Simulation summary

According to WC, a neutral missing Si atom in a sheet of AlPSiS (calculated in a cell of 48 atoms) (remark: doubtful) has an electron affinity of 5.34 eV.